First-principles data

| crystal | space group | system | functional | result |
|---|---|---|---|---|
| Ti3SnO7 | P21, #4 | - | DFT (r2SCAN) | formation energy from the elements -2.94 eV per atom |
| CaC2O4 | Pmna | - | the study of doping limits (r²SCAN, against HSE06's band edges) | n-type doping limit below the conduction band minimum 0.29 eV |
| La3Cu4Si4 | Immm | - | DFT (r2SCAN) | bulk modulus B0 97 GPa |
| Ag2CuGeSe4 | I-42m, #121 | - | r²SCAN+rVV10 | net magnetization 0.00 μ_B/atom |
| Mg3Hg2Se5 | I-4m2 | - | DFT (r2SCAN) | high-frequency dielectric constant ε∞ (r2SCAN) 6.31 |
| TbH2Br | R-3m, #166 | - | r²SCAN+rVV10 | formation energy from the elements -1.28 eV per atom |
| Cr5N6 | P63/mcm | - | hybrid DFT (HSE06) | calculated Eg 0.30 eV |
| InAlN2 | Pna21, #33 | neutral V_{Al}, in the aluminum-rich limit | DFT (r2SCAN) | formation energy 9.73 eV |
| Mg3Rh2Cd3 | P-62m, #189 | - | DFT (r2SCAN) | bulk modulus B0 81 GPa |
| Zr4Ir2N | Fd-3m | (331) surface | DFT (r2SCAN) | E_surf 2.16 J/m^2 |
| Mn9Co8NiAl18 | C2/m, #12 | - | DFT (r2SCAN) | G-modulus 94 GPa; modulus of elasticity 221 GPa |
| Ti7Nb8FeC16 | P-1, #2 | - | DFT (r2SCAN) | maximum local magnetic moment 3.26 μ_B; μ_0M_s 0.00 T; absolute value of the spin polarization at EF 0.00 %; energy of the lowest non-ferromagnetic order relative to the ferromagnetic state -47 meV per magnetic atom |
| CaBi2S2F4 | I4/mmm, #139 | - | DFT (r2SCAN) | density ρ 6.71 g/cc; energy relative to competing phases 21 meV/atom; cohesive energy 4.09 eV per atom |
| inverse spinel Zn2SnO4 | Imma, #74 | - | r²SCAN+rVV10 | calculated Eg 1.57 eV |
| Ca2Zn6Ge3(11-21) slab | P-62m, #189 | - | DFT (r2SCAN) | E_surf 0.88 J/m^2 |
| Th2PdZn16(0001) slab | R3m, #160 | - | DFT (r2SCAN) | E_surf 1.23 J/m^2 |